rev-vdW-DF2//r2SCAN+rVV10 predicts that Hf(NO3)4 adsorbed on a full inhibitor layer of acetic acid (bound by AcOH + OH* → C2H3O2* + H2O; 3.4 per nm²), less one molecule per cell, on amorphous SiO2 with 4.1×10¹⁴ OH/cm² (1.45 nm² surface unit cell) (remark: not checked against measurements; one patch of a glass that a learned potential made; the slab has a lower form) has an adsorption energy of the intact molecule, negative when bound of -1.21 eV.